Computed values

[r²SCAN] Hf4AlN3 (#194), dilute solid solution of cadmium: E_sol(Cd_Al) = 0.21 eV, enthalpy of solution of Cd substituting for Al at the solubility limit = 0.21 eV, volume change per Cd atom substituting for Al = 3.7 Å3